First-principles data

| compound | symmetry | system | functional | remark | result |
|---|---|---|---|---|---|
| pristine AlN (10$\bar{1}$0) facet | - | surface Al atom (bonded to 3 N, and to O of the adsorbate; 0.1 Å above the adsorbate-free surface's top heavy atom) beside reacted MoO2Cl2 (split into ClMoO2 (on Al and N) and Cl (on Al)), 1.08 nm⁻² coverage | r2SCAN on r2SCAN+rVV10 geometries | other products may be lower | ground-state partial charge on Al from Bader analysis 2.43 e; Bader charge on Al in the core-hole state, including the charge of the hole 2.76 e |
| extra aluminum atom in a bond-switched, ordinary-density glassy SiO$_{2}$ model | - | charge state +1, ground-state site in each structural model, averaged over models | r²SCAN | the glass is a bond-switching model | electrons lost by Al according to Bader charge analysis 2.59 e; total magnetisation 0 μB |
| clean α-Al$_{2}$O$_{3}$(0001) | - | surface Al atom (bonded to 3 O, and to F of the adsorbate; 0.2 Å above the adsorbate-free surface's top heavy atom) beside intact adsorbed CF3COOH, 0.73 nm⁻² coverage | r2SCAN on r2SCAN+rVV10 geometries | at best metastable, as a reacted form is lower; a bond of the surface opens | ground-state partial charge on Al from Bader analysis 2.48 e; Bader charge on Al in the core-hole state, including the charge of the hole 2.98 e |
| orthorhombic NiSi | Pnma | aluminum diffusing by the vacancy mechanism, at a Si lattice site with a paired Si vacancy, cell axes ordered b < a < c | r²SCAN | - | aluminum Bader net charge in the minimum-energy state 1.99 e; Al magnetic moment in the lowest-energy configuration 0.0 μB; defect-induced volume change upon relaxation, lowest-energy state -4.1 Å^3; nearest aluminum-nickel separation in the lowest-energy state 2.36 angstrom; nearest aluminum-silicon separation in the lowest-energy state 2.67 angstrom |
| cubic Rh | Fm$\bar{3}$m | aluminum diffusing by the vacancy mechanism, Rh-site substitutional–vacancy pair, vacancy also on the Rh site | r²SCAN | - | aluminum Bader net charge in the minimum-energy state 2.06 e; Al magnetic moment in the lowest-energy configuration 0.0 μB; defect-induced volume change upon relaxation, lowest-energy state -4.8 Å^3; nearest aluminum-rhodium separation in the lowest-energy state 2.64 angstrom |
| pristine RuAl (110) facet | - | surface Al atom (bonded to 6 Ru and 4 Al, and to Si of the adsorbate; 0.1 Å above the adsorbate-free surface's top heavy atom) beside intact adsorbed SiI4, 1.00 nm⁻² coverage | r2SCAN on r2SCAN+rVV10 geometries | at best metastable, as a reacted form is lower | ground-state partial charge on Al from Bader analysis 1.77 e; Bader charge on Al in the core-hole state, including the charge of the hole 0.30 e |
| single Al adatom on a free-standing pristine 1H-WSe$_{2}$ monolayer | - | at its landing site | r2SCAN+rVV10 | - | electrons lost by Al according to Bader charge analysis 0.90 e; shortest Al–Se interatomic distance 2.69 angstrom |
| bare Al(111) slab | - | surface Al atom (bonded to 9 Al, and to O of the adsorbate; level with the adsorbate-free surface's top heavy atom; one of 4 alike) beside reacted O2 (split into 2 × O (on Al)), 0.91 nm⁻² coverage | r2SCAN on r2SCAN+rVV10 geometries | other products may be lower | ground-state partial charge on Al from Bader analysis 0.64 e; Bader charge on Al in the core-hole state, including the charge of the hole -0.62 e; highest minus lowest initial-state Al 2p3/2 core-level shift (CLS) among like atoms 0.10 eV |
| pristine NiAl (110) facet | - | surface Al atom (bonded to 6 Ni and 4 Al, and to Cl of the adsorbate; level with the adsorbate-free surface's top heavy atom; one of 4 alike) beside reacted Cl2 (split into 2 × Cl (on Al and Ni)), 1.08 nm⁻² coverage | r2SCAN on r2SCAN+rVV10 geometries | other products may be lower | ground-state partial charge on Al from Bader analysis 1.64 e; Bader charge on Al in the core-hole state, including the charge of the hole 0.12 e; highest minus lowest initial-state Al 2p3/2 core-level shift (CLS) among like atoms 0.14 eV |
| Al adatom on monolayer 1H-MoS$_{2}$ (free-standing, one S vacancy in the upper face) under 6% biaxial tension | - | adatom binding site reached from the lower side | r2SCAN+rVV10 | - | electrons lost by Al according to Bader charge analysis 1.00 e; m$_{Hirshfeld}$(Al) 0.01 μB; total magnetisation 1 μB; shortest Al–S interatomic distance 2.55 angstrom; shortest Al–Mo interatomic distance 3.11 angstrom |
| InGaZnO4 | P2/m | Al on Ga's site next to Zn on Ga's site, Ga and Zn ordered in rows, charge -1, atom: Al with 5 O at 1.78 to 1.95 Å, part of the defect | r²SCAN | - | ground-state q$_{Bader}$(Al) 2.50 e |
| low-cristobalite SiO$_{2}$ (101) facet terminated by single silanols at 4.9/nm² | - | Al atom (bonded to 3 Cl, and to O of the surface) of intact adsorbed Al2Cl6, 0.61 nm⁻² coverage | r2SCAN on r2SCAN+rVV10 geometries | partly dissociated, with a bond stretched by over 18%; at best metastable, as a reacted form is lower | ground-state partial charge on Al from Bader analysis 2.41 e; Bader charge on Al in the core-hole state, including the charge of the hole 2.63 e; Bader electron gain ΔN of the adsorbate in response to core ionization (overestimates the transferred charge) 0.13 |